Simulation summary

A sheet of Bi2Sb2SeSTe4 was studied in MACE-MPA-0 (machine-learned potential), where its energy of mixing from BiSbSeTe2 and BiSbSTe2 as such sheets equals -3.414 meV/atom.